Simulation summary

Formula	Method	Remark	Work of separation (WoS) [J/m2]
P6/mmm CoSn(10-10) on I-42d AgGaS2(110)	r2SCAN+rVV10	this method failed a lab check: work of separation	1.66